Ru8SiGe7 (space group R3) by N12 (remark: doubtful: it includes the strain energy of another functional's geometry) => formation energy from the elements -0.52 eV atom⁻¹
FeNi3B2 (space group Fmm2) by PBEsol => formation energy from the elements -0.30 eV atom⁻¹
Ag2BeI4 (space group No. 121) by SevenNet-0 (machine-learned potential) => formation energy from the elements -0.54 eV atom⁻¹
CaIr4Si2 (space group P42/mnm) by MS-B86bl (remark: doubtful: it includes the strain energy of another functional's geometry) => formation energy from the elements -0.59 eV atom⁻¹
K2Se4TlV (space group No. 121) by r2SCAN-L (remark: doubtful: it includes the strain energy of another functional's geometry) => formation energy from the elements -1.01 eV atom⁻¹
BrIKRb (space group No. 123) by r2SCAN => formation energy from the elements -1.94 eV atom⁻¹
Sc4ZnC2Bi (space group P-6m2) by MACE-MPA-0 (machine-learned potential) => formation energy from the elements -0.56 eV atom⁻¹
ordered InP0.5As0.5 (space group No. 123) by PET-OMAD-S (machine-learned potential) => formation energy from the elements -0.03 eV atom⁻¹